DFT results

formula; symmetry; case; theory; result
spinel Zr3N4; -; carriers: electrons, per-atom: 0.1; r²SCAN; "SC transition temperature (r2SCAN, electron-doped, 0.1 e⁻/atom) 13.4 K; superconducting critical temperature Tc at an electron doping of 0.1 per atom (anisotropic theory, r2SCAN) 22.2 K; EPC constant λ at an n-type doping level of 0.1 electrons/atom (r2SCAN) 0.68; Allen-Dynes logarithmic average frequency ωln for n-type doping of 0.1 carriers per atom, calculated with r2SCAN 38.8 meV"
GaAl2Si2As3; R3m, #160; -; r2SCAN+rVV10; incompressibility 81 GPa